Calculated properties

Calculations on Ni2PdPtGe2 in P4mm with r2SCAN yield a density of states at the Fermi energy of 0.17 per eV per atom.
Calculations on BiLaPd2 in No. 59 with r2SCAN yield a density of states at the Fermi energy of 0.21 per eV per atom.
With r2SCAN, we obtain for As2CaCoNi in No. 119 a density of states at the Fermi energy of 0.37 per eV per atom.
With r2SCAN, we obtain for IrO6W in No. 14 a density of states at the Fermi energy of 0.15 per eV per atom.
Calculations on AgCuY2 in No. 38 with r2SCAN yield a density of states at the Fermi energy of 0.86 per eV per atom.
Calculations on CoSi2Th2 in No. 12 with r2SCAN yield a density of states at the Fermi energy of 0.71 per eV per atom.
With r2SCAN, we obtain for Au8BiSn2 in No. 12 a density of states at the Fermi energy of 0.37 per eV per atom.
With r2SCAN, we obtain for AgGa2Sc2 in No. 127 a density of states at the Fermi energy of 0.61 per eV per atom.